Calculated properties

monoclinic Ba2SrAl2As4 in C2/m, T = 600 K by r2SCAN+rVV10 -> grain-interior phonon thermal conductivity parallel to a at 100 nm grain size 0.83 W/m-K, single-grain lattice thermal conductivity κl (b axis, 100 nm grain) 1.6 W/m-K, c-axis κph within one 100 nm crystallite 0.70 W/m-K